Relaxed structures from a DFT study of Bi on Mo's site in free-standing monolayer 2H-MoSe2

They can include metastable forms and reference structures, such as a clean host or a free molecule. Learned potentials proposed many of the starting structures, and made any amorphous part.

A slab (BiMo35Se72, charge +2, net moment 1 μB), relaxed in r2SCAN+rVV10:
108
Lattice="19.822 0 0 -9.911 17.1663 0 0 0 19" pbc="T T F"
Se 6.619 1.913 7.842
Se 9.908 1.912 7.834
Se 13.193 1.911 7.837
Se 0.006 2.199 7.812
Se 4.967 4.774 7.842
Se 8.262 4.77 7.839
Se 11.555 4.77 7.838
Se 14.849 4.773 7.839
Se -1.683 4.881 7.812
Se 1.681 4.891 7.809
Se 6.611 7.624 7.835
Se 9.909 7.621 7.838
Se 13.204 7.623 7.833
Se -3.319 7.654 7.831
Se -0.004 7.668 7.838
Se 3.311 7.656 7.832
Se -4.942 10.465 7.833
Se -1.651 10.491 7.831
Se 1.64 10.492 7.83
Se 4.932 10.465 7.832
Se 8.252 10.469 7.839
Se 11.559 10.472 7.841
Se -6.528 13.269 7.816
Se -3.273 13.328 7.839
Se -0.005 13.34 7.831
Se 3.263 13.327 7.836
Se 6.52 13.264 7.817
Se -8.003 16.071 7.812
Se 8.007 16.067 7.812
Se -4.835 16.175 7.811
Se -1.625 16.205 7.833
Se 1.617 16.204 7.832
Se 4.834 16.179 7.815
Se 3.294 1.901 7.868
Se 16.515 1.91 7.862
Se 9.912 13.343 7.862
Mo 9.906 0.005 9.499
Mo 4.964 2.865 9.5
Mo 8.266 2.862 9.499
Mo 11.552 2.864 9.498
Mo 14.845 2.863 9.498
Mo -1.704 3.032 9.498
Mo 1.69 3.051 9.5
Mo 6.612 5.726 9.499
Mo 9.909 5.72 9.499
Mo 13.205 5.726 9.498
Mo -3.325 5.763 9.497
Mo 0 5.771 9.498
Mo 3.319 5.765 9.499
Mo -1.663 8.6 9.498
Mo 1.655 8.602 9.498
Mo 4.959 8.576 9.499
Mo 8.256 8.571 9.499
Mo 11.562 8.572 9.499
Mo 14.854 8.576 9.498
Mo -6.582 11.405 9.5
Mo -3.294 11.425 9.499
Mo -0.006 11.44 9.498
Mo 3.284 11.426 9.498
Mo 6.574 11.399 9.499
Mo 9.903 11.422 9.5
Mo -8.141 14.174 9.501
Mo 8.133 14.18 9.5
Mo -4.913 14.28 9.501
Mo -1.634 14.297 9.499
Mo 1.626 14.296 9.498
Mo 4.902 14.274 9.498
Mo -6.425 17.102 9.501
Mo 6.433 17.114 9.499
Mo -3.259 17.158 9.5
Mo 3.248 17.159 9.498
Bi 9.903 17.158 9.502
Se 3.294 1.902 11.133
Se 16.515 1.91 11.135
Se 9.911 13.342 11.139
Se 6.619 1.913 11.158
Se 9.909 1.912 11.163
Se 13.193 1.911 11.159
Se 0.005 2.203 11.188
Se 4.967 4.775 11.158
Se 8.263 4.77 11.16
Se 11.556 4.77 11.159
Se 14.849 4.773 11.156
Se -1.684 4.882 11.183
Se 1.681 4.893 11.189
Se 6.611 7.624 11.164
Se 9.909 7.621 11.16
Se 13.205 7.623 11.164
Se -3.319 7.654 11.164
Se -0.005 7.669 11.158
Se 3.311 7.657 11.165
Se -4.941 10.464 11.165
Se -1.65 10.491 11.166
Se 1.64 10.492 11.166
Se 4.931 10.465 11.165
Se 8.251 10.469 11.16
Se 11.56 10.471 11.158
Se -6.527 13.267 11.185
Se -3.271 13.327 11.16
Se -0.004 13.339 11.167
Se 3.263 13.327 11.161
Se 6.519 13.264 11.181
Se -8 16.069 11.191
Se 8.003 16.066 11.188
Se -4.833 16.175 11.19
Se -1.624 16.204 11.166
Se 1.617 16.204 11.165
Se 4.833 16.179 11.182

A slab (BiMo35Se72, charge +2, net moment 3 μB), relaxed in r2SCAN+rVV10:
108
Lattice="19.822 0 0 -9.911 17.1663 0 0 0 19" pbc="T T F"
Se 6.621 1.912 7.837
Se 9.91 1.911 7.831
Se 13.2 1.912 7.838
Se -0.002 2.185 7.809
Se 4.969 4.773 7.837
Se 8.264 4.768 7.837
Se 11.557 4.768 7.837
Se 14.851 4.773 7.837
Se -1.68 4.872 7.809
Se 1.678 4.871 7.809
Se -3.316 7.649 7.833
Se 3.314 7.649 7.833
Se 6.613 7.623 7.832
Se 9.91 7.62 7.837
Se 13.207 7.622 7.832
Se 0 7.662 7.838
Se -4.942 10.466 7.833
Se -1.647 10.49 7.83
Se 1.646 10.49 7.83
Se 4.941 10.466 7.834
Se 8.258 10.471 7.838
Se 11.562 10.47 7.837
Se -6.53 13.271 7.81
Se -3.273 13.33 7.839
Se 0 13.342 7.83
Se 3.272 13.33 7.839
Se 6.529 13.272 7.811
Se -8.015 16.067 7.808
Se 8.015 16.069 7.809
Se -4.85 16.179 7.81
Se -1.627 16.207 7.833
Se 1.626 16.207 7.834
Se 4.848 16.179 7.81
Se 3.306 1.905 7.86
Se 16.515 1.905 7.862
Se 9.91 13.345 7.861
Mo 9.91 0.007 9.497
Mo 4.974 2.869 9.498
Mo 8.267 2.859 9.497
Mo 11.553 2.859 9.498
Mo 14.846 2.869 9.499
Mo -1.705 3.025 9.499
Mo 1.704 3.023 9.499
Mo 6.612 5.726 9.497
Mo 9.91 5.719 9.497
Mo 13.208 5.725 9.498
Mo -3.319 5.754 9.498
Mo -0.001 5.761 9.498
Mo 3.317 5.753 9.498
Mo -1.658 8.597 9.497
Mo 1.657 8.597 9.497
Mo 4.964 8.574 9.497
Mo 8.255 8.571 9.498
Mo 11.565 8.571 9.498
Mo 14.856 8.575 9.497
Mo -6.585 11.411 9.498
Mo -3.292 11.427 9.497
Mo -0.001 11.441 9.497
Mo 3.291 11.427 9.498
Mo 6.584 11.411 9.499
Mo 9.911 11.418 9.499
Mo -8.142 14.172 9.5
Mo 8.142 14.173 9.5
Mo -4.919 14.28 9.498
Mo -1.635 14.298 9.497
Mo 1.633 14.298 9.498
Mo 4.918 14.28 9.499
Mo -6.437 17.125 9.499
Mo 6.436 17.124 9.5
Bi -9.909 17.161 9.501
Mo -3.267 17.157 9.498
Mo 3.265 17.158 9.498
Se 3.307 1.906 11.138
Se 16.515 1.906 11.137
Se 9.91 13.343 11.139
Se 6.622 1.912 11.159
Se 9.91 1.911 11.163
Se 13.199 1.912 11.159
Se -0.001 2.186 11.191
Se 4.969 4.774 11.158
Se 8.264 4.768 11.157
Se 11.557 4.768 11.158
Se 14.851 4.774 11.159
Se -1.68 4.874 11.187
Se 1.679 4.872 11.187
Se -3.316 7.65 11.161
Se 3.314 7.649 11.161
Se 6.613 7.622 11.163
Se 9.91 7.62 11.158
Se 13.208 7.622 11.163
Se -0.001 7.663 11.156
Se -4.942 10.466 11.162
Se -1.647 10.49 11.164
Se 1.646 10.49 11.164
Se 4.94 10.466 11.162
Se 8.258 10.47 11.159
Se 11.563 10.47 11.159
Se -6.529 13.27 11.188
Se -3.272 13.33 11.156
Se -0.001 13.342 11.164
Se 3.271 13.33 11.157
Se 6.528 13.271 11.188
Se -8.013 16.067 11.192
Se 8.014 16.069 11.192
Se -4.849 16.179 11.187
Se -1.627 16.207 11.162
Se 1.625 16.207 11.162
Se 4.847 16.179 11.188

A slab (BiMo35Se72, net moment 1 μB), relaxed in r2SCAN+rVV10:
108
Lattice="19.822 0 0 -9.911 17.1663 0 0 0 19" pbc="T T F"
Se 6.618 1.909 7.845
Se 9.911 1.91 7.842
Se 13.204 1.909 7.844
Se 0.001 2.198 7.812
Se 4.963 4.772 7.845
Se 8.262 4.768 7.843
Se 11.56 4.768 7.843
Se 14.859 4.772 7.845
Se -1.678 4.888 7.819
Se 1.679 4.889 7.819
Se 6.61 7.624 7.842
Se 9.911 7.622 7.842
Se 13.212 7.624 7.842
Se -3.313 7.66 7.835
Se 0 7.675 7.839
Se 3.313 7.66 7.835
Se -4.936 10.471 7.833
Se -1.645 10.494 7.836
Se 1.645 10.494 7.836
Se 4.936 10.47 7.833
Se 8.254 10.471 7.845
Se 11.569 10.472 7.845
Se -6.54 13.279 7.833
Se -3.27 13.327 7.839
Se 0 13.341 7.835
Se 3.269 13.327 7.838
Se 6.54 13.278 7.832
Se -8.003 16.08 7.803
Se 8.003 16.08 7.801
Se -4.832 16.175 7.821
Se -1.62 16.201 7.835
Se 1.62 16.201 7.834
Se 4.832 16.175 7.82
Se 3.291 1.899 7.878
Se 16.531 1.899 7.877
Se 9.911 13.329 7.856
Mo 4.965 2.863 9.501
Mo 8.264 2.863 9.501
Mo 11.558 2.863 9.501
Mo 14.857 2.863 9.501
Mo -1.682 3.04 9.501
Mo 1.681 3.041 9.501
Mo 6.611 5.722 9.501
Mo 9.911 5.72 9.501
Mo 13.211 5.722 9.501
Mo -3.321 5.774 9.501
Mo 0 5.787 9.501
Mo 3.322 5.774 9.501
Mo -4.956 8.585 9.501
Mo -1.656 8.605 9.501
Mo 1.657 8.605 9.501
Mo 4.957 8.584 9.501
Mo 8.26 8.57 9.501
Mo 11.563 8.57 9.501
Mo -6.57 11.401 9.501
Mo -3.289 11.428 9.501
Mo 0 11.443 9.501
Mo 3.289 11.428 9.501
Mo 6.571 11.4 9.5
Mo 9.911 11.423 9.5
Mo -8.181 14.19 9.5
Mo 8.18 14.19 9.5
Mo -4.9 14.276 9.501
Mo -1.632 14.295 9.501
Mo 1.632 14.295 9.501
Mo 4.9 14.276 9.5
Mo -6.442 17.091 9.501
Mo 6.442 17.092 9.5
Bi 9.91 17.115 9.5
Mo -3.245 17.154 9.501
Mo 0 17.164 9.501
Mo 3.245 17.154 9.5
Se 3.291 1.899 11.124
Se 16.531 1.899 11.124
Se 9.911 13.329 11.145
Se 6.618 1.909 11.157
Se 9.911 1.91 11.16
Se 13.204 1.909 11.157
Se 0 2.197 11.189
Se 4.963 4.772 11.157
Se 8.262 4.768 11.159
Se 11.56 4.768 11.159
Se 14.859 4.772 11.157
Se -1.678 4.888 11.183
Se 1.679 4.888 11.183
Se 6.611 7.624 11.159
Se 9.911 7.622 11.16
Se 13.212 7.624 11.16
Se -3.313 7.66 11.167
Se 0 7.675 11.163
Se 3.313 7.66 11.167
Se -4.936 10.471 11.169
Se -1.645 10.495 11.166
Se 1.645 10.495 11.166
Se 4.936 10.471 11.168
Se 8.254 10.472 11.156
Se 11.569 10.472 11.156
Se -6.541 13.279 11.169
Se -3.27 13.327 11.163
Se 0 13.341 11.167
Se 3.27 13.327 11.163
Se 6.54 13.278 11.168
Se -8.004 16.08 11.198
Se 8.004 16.08 11.199
Se -4.833 16.175 11.181
Se -1.62 16.201 11.167
Se 1.62 16.201 11.167
Se 4.833 16.175 11.18

A slab (BiMo35Se72, net moment 3 μB), relaxed in r2SCAN+rVV10:
108
Lattice="19.822 0 0 -9.911 17.1663 0 0 0 19" pbc="T T F"
Se 6.619 1.91 7.843
Se 9.914 1.911 7.841
Se 13.207 1.91 7.845
Se 0.001 2.191 7.762
Se 4.965 4.775 7.844
Se 8.265 4.769 7.842
Se 11.563 4.769 7.842
Se 14.862 4.774 7.845
Se -1.672 4.87 7.827
Se 1.676 4.869 7.827
Se 6.613 7.626 7.841
Se 9.913 7.625 7.841
Se 13.213 7.626 7.841
Se -3.308 7.654 7.836
Se 0.002 7.669 7.838
Se 3.312 7.654 7.836
Se -4.933 10.47 7.833
Se -1.642 10.493 7.835
Se 1.647 10.493 7.836
Se 4.937 10.47 7.835
Se 8.259 10.479 7.842
Se 11.567 10.479 7.842
Se -6.528 13.28 7.822
Se -3.265 13.329 7.835
Se 0.002 13.342 7.835
Se 3.269 13.329 7.836
Se 6.531 13.28 7.825
Se -8.011 16.07 7.757
Se 8.014 16.071 7.76
Se -4.853 16.18 7.822
Se -1.623 16.204 7.834
Se 1.628 16.204 7.835
Se 4.857 16.18 7.825
Se 3.298 1.904 7.869
Se 16.528 1.902 7.872
Se 9.911 13.359 7.867
Mo 9.913 0 9.499
Mo 4.968 2.867 9.5
Mo 8.267 2.863 9.499
Mo 11.56 2.863 9.5
Mo 14.858 2.866 9.502
Mo -1.679 3.013 9.503
Mo 1.682 3.011 9.502
Mo 6.615 5.724 9.5
Mo 9.913 5.721 9.5
Mo 13.212 5.724 9.5
Mo -3.318 5.768 9.502
Mo 0.002 5.782 9.502
Mo 3.323 5.768 9.501
Mo -4.954 8.582 9.499
Mo -1.653 8.602 9.5
Mo 1.657 8.602 9.501
Mo 4.958 8.582 9.5
Mo 8.261 8.576 9.499
Mo 11.565 8.576 9.499
Mo -6.572 11.406 9.497
Mo -3.286 11.43 9.498
Mo 0.002 11.443 9.499
Mo 3.29 11.43 9.5
Mo 6.577 11.404 9.499
Mo 9.913 11.432 9.498
Mo -8.141 14.203 9.497
Mo 8.144 14.204 9.499
Mo -4.902 14.275 9.497
Mo -1.631 14.297 9.498
Mo 1.634 14.297 9.499
Mo 4.904 14.274 9.5
Mo -6.459 17.114 9.498
Mo 6.462 17.114 9.501
Bi -9.907 17.164 9.501
Mo -3.253 17.156 9.498
Mo 3.256 17.156 9.501
Se 3.3 1.902 11.131
Se 16.527 1.901 11.132
Se 9.913 13.359 11.129
Se 6.62 1.909 11.155
Se 9.913 1.91 11.158
Se 13.206 1.909 11.157
Se 0.002 2.191 11.243
Se 4.966 4.774 11.157
Se 8.265 4.769 11.157
Se 11.562 4.769 11.158
Se 14.86 4.775 11.158
Se -1.673 4.871 11.178
Se 1.677 4.87 11.176
Se 6.614 7.627 11.158
Se 9.913 7.625 11.157
Se 13.213 7.627 11.158
Se -3.309 7.656 11.165
Se 0.002 7.671 11.164
Se 3.313 7.655 11.165
Se -4.934 10.471 11.163
Se -1.643 10.494 11.164
Se 1.647 10.494 11.164
Se 4.938 10.47 11.164
Se 8.259 10.48 11.155
Se 11.568 10.48 11.154
Se -6.528 13.28 11.172
Se -3.266 13.33 11.16
Se 0.001 13.343 11.163
Se 3.269 13.329 11.163
Se 6.532 13.279 11.174
Se -8.009 16.068 11.238
Se 8.015 16.068 11.241
Se -4.854 16.179 11.173
Se -1.624 16.204 11.163
Se 1.626 16.204 11.164
Se 4.856 16.179 11.176

A slab (BiMo35Se72, charge +1, net moment 2 μB), relaxed in r2SCAN+rVV10:
108
Lattice="19.822 0 0 -9.911 17.1663 0 0 0 19" pbc="T T F"
Se 6.618 1.91 7.841
Se 9.907 1.911 7.836
Se 13.197 1.911 7.84
Se -0.003 2.193 7.808
Se 4.964 4.775 7.841
Se 8.26 4.768 7.838
Se 11.554 4.769 7.838
Se 14.851 4.775 7.84
Se -1.685 4.882 7.816
Se 1.679 4.882 7.817
Se 6.61 7.623 7.837
Se 9.907 7.622 7.838
Se 13.205 7.624 7.836
Se -3.317 7.656 7.831
Se -0.003 7.669 7.836
Se 3.31 7.656 7.831
Se -4.939 10.465 7.832
Se -1.648 10.492 7.831
Se 1.641 10.492 7.831
Se 4.932 10.465 7.831
Se 8.254 10.473 7.84
Se 11.561 10.473 7.841
Se -6.525 13.265 7.818
Se -3.271 13.328 7.837
Se -0.004 13.341 7.831
Se 3.264 13.328 7.836
Se 6.519 13.265 7.817
Se -8.009 16.065 7.808
Se 8.003 16.065 7.806
Se -4.842 16.177 7.819
Se -1.625 16.204 7.831
Se 1.618 16.204 7.831
Se 4.835 16.177 7.816
Se 3.3 1.904 7.869
Se 16.515 1.904 7.867
Se 9.908 13.349 7.868
Mo 9.907 0.001 9.497
Mo 4.966 2.867 9.499
Mo 8.263 2.863 9.498
Mo 11.552 2.863 9.497
Mo 14.849 2.867 9.497
Mo -1.693 3.031 9.499
Mo 1.686 3.031 9.5
Mo 6.611 5.723 9.498
Mo 9.907 5.72 9.497
Mo 13.204 5.724 9.497
Mo -3.327 5.769 9.497
Mo -0.004 5.777 9.498
Mo 3.321 5.77 9.498
Mo -1.661 8.601 9.497
Mo 1.654 8.601 9.497
Mo 4.955 8.579 9.497
Mo 8.256 8.572 9.498
Mo 11.559 8.572 9.498
Mo 14.859 8.579 9.497
Mo -6.578 11.4 9.499
Mo -3.292 11.426 9.498
Mo -0.004 11.441 9.497
Mo 3.285 11.427 9.497
Mo 6.571 11.4 9.498
Mo 9.907 11.425 9.499
Mo -8.133 14.183 9.5
Mo 8.127 14.183 9.499
Mo -4.909 14.273 9.5
Mo -1.634 14.297 9.498
Mo 1.628 14.297 9.497
Mo 4.902 14.274 9.497
Mo -6.442 17.11 9.501
Mo 6.435 17.11 9.498
Mo -3.253 17.156 9.499
Mo 3.246 17.156 9.497
Bi 9.908 17.16 9.501
Se 3.301 1.905 11.131
Se 16.514 1.905 11.129
Se 9.907 13.348 11.131
Se 6.619 1.911 11.156
Se 9.908 1.911 11.159
Se 13.197 1.911 11.155
Se -0.004 2.195 11.191
Se 4.965 4.776 11.156
Se 8.261 4.769 11.157
Se 11.555 4.769 11.157
Se 14.85 4.775 11.155
Se -1.686 4.883 11.18
Se 1.679 4.884 11.18
Se 6.609 7.624 11.159
Se 9.907 7.621 11.157
Se 13.205 7.623 11.159
Se -3.317 7.656 11.164
Se -0.004 7.669 11.159
Se 3.31 7.657 11.164
Se -4.938 10.464 11.164
Se -1.648 10.492 11.164
Se 1.641 10.492 11.163
Se 4.931 10.465 11.164
Se 8.253 10.472 11.156
Se 11.561 10.472 11.156
Se -6.524 13.264 11.181
Se -3.27 13.327 11.16
Se -0.003 13.34 11.163
Se 3.263 13.327 11.158
Se 6.517 13.264 11.179
Se -8.008 16.065 11.194
Se 8.001 16.065 11.193
Se -4.84 16.177 11.181
Se -1.624 16.203 11.165
Se 1.618 16.203 11.164
Se 4.834 16.177 11.179

A slab (BiMo35Se72, charge +1), relaxed in r2SCAN+rVV10:
108
Lattice="19.822 0 0 -9.911 17.1663 0 0 0 19" pbc="T T F"
Se 6.609 1.91 7.842
Se 9.906 1.911 7.838
Se 13.191 1.909 7.839
Se 0.014 2.214 7.806
Se 4.959 4.768 7.842
Se 8.257 4.767 7.839
Se 11.554 4.769 7.838
Se 14.85 4.771 7.843
Se -1.681 4.872 7.823
Se 1.679 4.909 7.805
Se 6.608 7.623 7.838
Se 9.908 7.62 7.838
Se 13.205 7.623 7.836
Se -3.318 7.653 7.831
Se -0.006 7.674 7.837
Se 3.311 7.662 7.833
Se -4.942 10.466 7.831
Se -1.649 10.491 7.832
Se 1.643 10.496 7.832
Se 4.932 10.47 7.831
Se 8.248 10.469 7.84
Se 11.559 10.472 7.843
Se -6.537 13.275 7.826
Se -3.268 13.323 7.836
Se 0 13.34 7.832
Se 3.269 13.33 7.835
Se 6.533 13.271 7.831
Se -7.987 16.073 7.804
Se 8.023 16.079 7.818
Se -4.82 16.166 7.806
Se -1.62 16.202 7.833
Se 1.621 16.202 7.831
Se 4.843 16.186 7.828
Se 3.266 1.887 7.885
Se 16.51 1.916 7.859
Se 9.913 13.331 7.856
Mo 9.91 0 9.498
Mo 4.953 2.858 9.498
Mo 8.258 2.861 9.498
Mo 11.551 2.865 9.498
Mo 14.843 2.859 9.499
Mo -1.716 3.01 9.5
Mo 1.661 3.079 9.499
Mo 6.606 5.721 9.498
Mo 9.906 5.719 9.498
Mo 13.203 5.725 9.498
Mo -3.325 5.766 9.498
Mo 0.003 5.783 9.499
Mo 3.318 5.771 9.498
Mo -1.663 8.601 9.498
Mo 1.653 8.606 9.498
Mo 4.956 8.583 9.499
Mo 8.257 8.57 9.499
Mo 11.559 8.57 9.498
Mo 14.858 8.578 9.498
Mo -6.578 11.401 9.498
Mo -3.293 11.424 9.498
Mo -0.004 11.441 9.498
Mo 3.287 11.431 9.499
Mo 6.571 11.395 9.5
Mo 9.9 11.422 9.499
Mo -8.175 14.176 9.5
Mo 8.165 14.2 9.501
Mo -4.9 14.278 9.498
Mo -1.631 14.294 9.498
Mo 1.632 14.296 9.499
Mo 4.901 14.275 9.5
Mo -6.416 17.064 9.499
Mo 6.463 17.125 9.501
Mo -3.253 17.154 9.498
Mo 3.243 17.16 9.499
Bi 9.908 17.152 9.501
Se 3.267 1.887 11.114
Se 16.509 1.918 11.14
Se 9.914 13.33 11.145
Se 6.61 1.91 11.154
Se 9.906 1.911 11.159
Se 13.191 1.909 11.159
Se 0.015 2.215 11.194
Se 4.959 4.768 11.154
Se 8.258 4.767 11.157
Se 11.554 4.77 11.158
Se 14.849 4.772 11.154
Se -1.681 4.873 11.175
Se 1.679 4.91 11.193
Se 6.608 7.623 11.159
Se 9.908 7.62 11.159
Se 13.205 7.623 11.16
Se -3.318 7.653 11.164
Se -0.006 7.674 11.16
Se 3.311 7.662 11.164
Se -4.941 10.466 11.165
Se -1.649 10.491 11.164
Se 1.642 10.495 11.165
Se 4.931 10.469 11.167
Se 8.249 10.468 11.159
Se 11.56 10.471 11.154
Se -6.536 13.275 11.171
Se -3.268 13.323 11.16
Se -0.001 13.339 11.165
Se 3.268 13.33 11.163
Se 6.533 13.27 11.17
Se -7.986 16.073 11.196
Se 8.022 16.079 11.184
Se -4.819 16.165 11.191
Se -1.62 16.202 11.163
Se 1.62 16.202 11.166
Se 4.842 16.186 11.172

A slab (BiMo35Se72, charge +1, net moment 4 μB), relaxed in r2SCAN+rVV10:
108
Lattice="19.822 0 0 -9.911 17.1663 0 0 0 19" pbc="T T F"
Se 6.621 1.911 7.839
Se 9.914 1.91 7.836
Se 13.207 1.911 7.84
Se 0.003 2.178 7.76
Se 4.969 4.773 7.839
Se 8.266 4.768 7.84
Se 11.562 4.768 7.84
Se 14.859 4.772 7.839
Se -1.669 4.858 7.818
Se 1.675 4.857 7.819
Se -3.309 7.647 7.837
Se 3.315 7.647 7.837
Se 6.615 7.625 7.837
Se 9.914 7.623 7.84
Se 13.213 7.625 7.836
Se 0.003 7.662 7.838
Se -4.94 10.472 7.836
Se -1.644 10.491 7.835
Se 1.65 10.491 7.835
Se 4.945 10.471 7.837
Se 8.262 10.476 7.84
Se 11.566 10.477 7.839
Se -6.537 13.287 7.817
Se -3.272 13.332 7.838
Se 0.002 13.344 7.835
Se 3.276 13.332 7.838
Se 6.541 13.285 7.819
Se -8.02 16.074 7.76
Se 8.023 16.074 7.76
Se -4.864 16.183 7.817
Se -1.628 16.208 7.836
Se 1.633 16.208 7.837
Se 4.867 16.182 7.818
Se 3.304 1.904 7.862
Se 16.525 1.902 7.864
Se 9.912 13.354 7.862
Mo 9.913 0.004 9.499
Mo 4.975 2.868 9.499
Mo 8.269 2.86 9.499
Mo 11.559 2.86 9.499
Mo 14.853 2.868 9.5
Mo -1.691 3.005 9.5
Mo 1.697 3.004 9.499
Mo 6.615 5.725 9.499
Mo 9.915 5.72 9.499
Mo 13.214 5.725 9.499
Mo -3.314 5.751 9.499
Mo 0.003 5.765 9.5
Mo 3.32 5.751 9.499
Mo -1.653 8.596 9.499
Mo 1.658 8.596 9.499
Mo 4.964 8.578 9.499
Mo 8.26 8.574 9.499
Mo 11.568 8.575 9.499
Mo 14.863 8.578 9.499
Mo -6.584 11.416 9.499
Mo -3.29 11.431 9.498
Mo 0.003 11.442 9.499
Mo 3.295 11.43 9.499
Mo 6.589 11.414 9.499
Mo 9.914 11.424 9.499
Mo -8.152 14.194 9.499
Mo 8.156 14.194 9.5
Mo -4.914 14.281 9.499
Mo -1.634 14.299 9.499
Mo 1.639 14.299 9.499
Mo 4.918 14.28 9.5
Mo -6.458 17.129 9.5
Mo 6.461 17.127 9.5
Bi -9.909 17.163 9.501
Mo -3.267 17.16 9.499
Mo 3.272 17.16 9.5
Se 3.304 1.904 11.137
Se 16.525 1.902 11.136
Se 9.913 13.354 11.137
Se 6.621 1.911 11.159
Se 9.914 1.91 11.162
Se 13.207 1.911 11.159
Se 0.003 2.179 11.24
Se 4.969 4.772 11.159
Se 8.266 4.768 11.158
Se 11.562 4.768 11.158
Se 14.859 4.773 11.16
Se -1.67 4.858 11.181
Se 1.676 4.857 11.18
Se -3.31 7.647 11.162
Se 3.315 7.647 11.162
Se 6.615 7.624 11.162
Se 9.914 7.623 11.158
Se 13.213 7.625 11.161
Se 0.003 7.662 11.16
Se -4.94 10.472 11.161
Se -1.645 10.491 11.163
Se 1.649 10.491 11.164
Se 4.945 10.471 11.162
Se 8.262 10.476 11.159
Se 11.566 10.477 11.159
Se -6.536 13.287 11.18
Se -3.271 13.332 11.159
Se 0.002 13.344 11.163
Se 3.275 13.331 11.16
Se 6.54 13.285 11.18
Se -8.018 16.073 11.239
Se 8.023 16.072 11.24
Se -4.863 16.183 11.18
Se -1.628 16.208 11.161
Se 1.632 16.208 11.162
Se 4.868 16.182 11.181

A slab (BiMo35Se72, charge +1, net moment 2 μB), relaxed in HSE06:
108
Lattice="19.6876 0 0 -9.8438 17.05 0 0 0 19" pbc="T T F"
Se 6.58 1.899 7.849
Se 9.845 1.9 7.846
Se 0 2.19 7.816
Se 4.936 4.747 7.849
Se 8.209 4.739 7.847
Se 11.48 4.738 7.847
Se 14.754 4.747 7.85
Se -1.67 4.856 7.823
Se 1.671 4.854 7.823
Se -3.291 7.608 7.84
Se 0 7.62 7.845
Se 3.291 7.608 7.84
Se 6.568 7.574 7.846
Se 9.844 7.572 7.847
Se 13.12 7.574 7.846
Se -4.901 10.396 7.84
Se -1.633 10.423 7.841
Se 1.633 10.423 7.841
Se 4.9 10.396 7.84
Se 8.2 10.402 7.85
Se 11.488 10.402 7.85
Se -6.476 13.175 7.824
Se -3.245 13.24 7.846
Se 3.244 13.239 7.846
Se 6.474 13.175 7.825
Se 0 13.252 7.841
Se -7.946 15.953 7.815
Se 7.944 15.954 7.816
Se -4.804 16.069 7.824
Se -1.61 16.095 7.84
Se 1.609 16.095 7.841
Se 4.802 16.068 7.825
Se 3.287 1.896 7.876
Se 13.11 1.899 7.85
Se 16.404 1.895 7.879
Se 9.843 13.255 7.877
Mo 9.844 0.002 9.5
Mo 8.212 2.846 9.5
Mo 11.477 2.846 9.5
Mo 4.94 2.852 9.499
Mo 14.749 2.851 9.5
Mo -1.678 3.02 9.5
Mo 1.681 3.018 9.499
Mo -3.3 5.735 9.5
Mo 0.001 5.742 9.499
Mo 3.301 5.734 9.499
Mo 6.571 5.687 9.5
Mo 9.845 5.683 9.5
Mo 13.118 5.687 9.5
Mo -1.646 8.546 9.5
Mo 1.646 8.545 9.5
Mo 4.925 8.523 9.5
Mo 8.204 8.515 9.5
Mo 11.485 8.515 9.5
Mo 14.763 8.524 9.5
Mo -6.527 11.324 9.5
Mo 6.527 11.323 9.5
Mo 9.843 11.346 9.5
Mo -3.266 11.351 9.5
Mo 0 11.366 9.5
Mo 3.266 11.351 9.5
Mo -8.071 14.085 9.5
Mo 8.069 14.084 9.501
Mo -4.872 14.179 9.5
Mo -1.62 14.202 9.5
Mo 1.62 14.202 9.5
Mo 4.871 14.178 9.501
Bi -9.844 17.047 9.5
Mo -6.389 16.996 9.5
Mo -3.227 17.04 9.5
Mo 3.226 17.04 9.501
Mo 6.388 16.993 9.501
Se 3.287 1.897 11.122
Se 16.404 1.895 11.122
Se 9.843 13.255 11.124
Se 6.579 1.9 11.15
Se 9.844 1.9 11.154
Se 13.11 1.899 11.151
Se 0 2.19 11.183
Se 4.935 4.747 11.15
Se 8.209 4.739 11.153
Se 11.48 4.739 11.153
Se 14.754 4.747 11.151
Se -1.67 4.856 11.176
Se 1.672 4.854 11.175
Se -3.29 7.608 11.16
Se 0 7.62 11.154
Se 3.291 7.607 11.159
Se 6.568 7.574 11.154
Se 9.844 7.571 11.153
Se 13.121 7.574 11.154
Se -4.9 10.396 11.16
Se -1.633 10.423 11.159
Se 1.633 10.423 11.159
Se 4.9 10.395 11.16
Se 8.199 10.402 11.151
Se 11.488 10.402 11.151
Se -6.475 13.175 11.176
Se -3.245 13.24 11.154
Se 3.244 13.239 11.155
Se 6.474 13.174 11.177
Se -0.001 13.252 11.159
Se -7.945 15.954 11.185
Se 7.945 15.954 11.185
Se -4.804 16.069 11.176
Se -1.61 16.095 11.16
Se 1.609 16.095 11.16
Se 4.802 16.068 11.177
